Compound & Case & Functional & Remark & Result \\
\hline
clean Mo(110) surface & band of the symmetric Mo-N stretch of N bonded to two C and two Mo (mixed with the motion of the slab's own bonds; one mode per cell) at the reacting site before the step NMe2* → MeN=CH2* + H* (earlier: NMe2 is adsorbed alone), 1.1 nm² cell & DFT (PBEsol) & - & ⟨d⟩ of the stretching bonds 2.185 Å \\
amorphous SiO2 with 4.1 OH per nm² & band of the C-H stretch of CH bonded to two C and Hf (5 modes per cell) at the reacting site after the step O-H* + (O)2Hf(C5H5)(NMe2)* → (O)3Hf(C5H5)* + HNMe2 (earlier: HfCp(NMe2)3 binds at O-H and loses NMe2 as HNMe2, then the grafted group loses NMe2 as HNMe2 to another O-H), 1.5 nm² cell & r²SCAN+rVV10 & one small patch, and a learned potential made the glass; the product may have lower forms & ⟨d⟩ of the stretching bonds 1.081 Å; Cartesian interatomic force constant along the bond 33.8 eV/Å² \\
clean Si(001)-2×1 & band of the Ge-Si stretch of SiH3 bonded to Ge (one mode per cell) at the reacting site after the step SiH4(g) → SiH3* + H* (at neighbouring atoms of two dimers in one row (bare Ge and bare Ge)), 2.4 nm² cell & r²SCAN+rVV10 & the product may have lower forms & ⟨d⟩ of the stretching bonds 2.372 Å; Cartesian interatomic force constant along the bond 8.5 eV/Å² \\
hydroxylated monoclinic HfO2(-111), with 2.3 terminal OH and 2.3 bridging OH per nm² & band of the Hf-O stretch of OH bonded to two Hf (mixed with the bend of OH bonded to two Hf; the higher in wavenumber of 2 such; one mode per cell) at the reacting site after the step O-H* + HfBr4 → O-HfBr3* + HBr, 1.3 nm² cell & DFT (PBEsol) & the product may have lower forms & ⟨d⟩ of the stretching bonds 2.047 Å \\
Ru(0001), with a quarter layer of O in hcp hollows (2×2) & band of the C-H stretch of CH3 bonded to Al and Ru (the lower in wavenumber of 2 such; one mode per cell) at the reacting site after the step AlMe3 → AlMe2* + Me*, 1.0 nm² cell & DFT (PBEsol) & the product may have lower forms & ⟨d⟩ of the stretching bonds 1.119 Å \\
β-Si3N4(0001) with 6.0 NH2/nm² and 6.0 NH/nm² & band of the N-H stretch of weakly hydrogen-bonded NH bonded to two Si (2 modes per cell) at the reacting site before the step Ru(dmbd)(CO)3 → Ru(dmbd)(CO)2* + CO (dmbd = 2,3-dimethylbutadiene), 1.5 nm² cell & DFT (PBEsol) & - & ⟨d⟩ of the stretching bonds 1.040 Å \\
(0001)-oriented α-Al2O3 with a hydroxylated surface (15.3 bridging OH sites/nm²) & band of the Si-O stretch of O bonded to two Al and Si (mixed with the bend of OH bonded to two Al; skeletal bend at Si bonded to three C and O; one mode per cell) at the reacting site before the step O-SiMe3* + TiCl4 → O-TiCl3* + SiMe3Cl (earlier: SiMe3(NMe2) binds at O-H and loses NMe2 as HNMe2), 1.4 nm² cell & r²SCAN+rVV10 & - & ⟨d⟩ of the stretching bonds 1.650 Å; Cartesian interatomic force constant along the bond 22.7 eV/Å²; assigned motion's contribution to the vibrational band 34 % \\
GaAs(100)-(2×2), ending in As-S pairs & band of the As-S stretch of S bonded to As and two Ga (one mode per cell), 1.3 nm² cell & DFT (PBEsol) & - & ⟨d⟩ of the stretching bonds 2.343 Å \\